Q: What does HSE06 ΔSCF on r2SCAN geometries give for an O atom (neighbours Ga at 1.90 Å (which has 4 O), Ga at 1.96 Å (3 O), Ga at 1.99 Å (4 O); 2.03 Å from the defect) at an O vacancy (charge 0; the missing O was bonded to 2 Ga and 1 Zn; nearest metals Ga at 1.7 Å, Ga at 1.8 Å, Zn at 1.9 Å, Zn at 2.9 Å and Zn at 3.6 Å) in amorphous InGaZnO4 of low density (5.24 g/cm³) (remark: not checked against measurements; a learned potential made the glass)?
A: The O 1s BE shift vs. mean O BE of the defect-free film is 0.48 eV.

Task: estimate the transition-state theory on optB88-vdW//r2SCAN+rVV10 result for the reaction Ru(CO)3(dmbd·H)* + H2 → RuH(CO)3* + dmbd·H2 on methylated amorphous SiO2 (a model of SiOCH), with 2.8 Si-CH3 and 1.4 OH per nm², carrying the product of O-H* + Ru(dmbd)(CO)3 → O-Ru(CO)3(dmbd·H)* (1.45 nm² surface unit cell, gas-phase pressure of 10 Pa) (remark: not checked against measurements; a higher saddle may lie on the way; one patch of a glass that a learned potential made; the slab may have a lower form).
Answer: common logarithm of the net per-site reaction rate in s⁻¹ at 150 °C, competition from other reactions ignored -8.3, common logarithm of the net per-site reaction rate in s⁻¹ at 250 °C, competition from other reactions ignored -6.0, common logarithm of the net per-site reaction rate in s⁻¹ at 350 °C, competition from other reactions ignored -4.4 and common logarithm of the net per-site reaction rate in s⁻¹ at 450 °C, competition from other reactions ignored -3.3

Q: What does r²SCAN give for Pd-doped Σ9 (114)[11̄0] symmetric tilt grain boundary in bcc Mo (most favorable segregation site, 1 solute per 0.84 nm²)?
A: The nearest Mo neighbour distance from the Pd solute is 2.55 Å, the Q_Bader(Pd solute) is -1.12 e and the Voronoi polyhedral volume of the Pd solute atom is 15.1 Å3.